Calculated properties

Ge3Si3N8 (P-6), (0001) biaxial strain, ε = +1%; HSE06@PBE; theoretical minimum direct band gap: 4.263 eV